Simulation summary

Task: estimate the r2SCAN result for In5AlN2As3Sb (P1, triclinic).
Answer: mass per unit volume 5.784 g/cm^3, average nearest-neighbor distance 2.293 Å, a-axis lattice constant 6.595 Å, b-axis lattice constant 6.997 Å, lattice parameter c 7.006 Å and average nearest-neighbor distance around N (CN = 4) 2.215 Å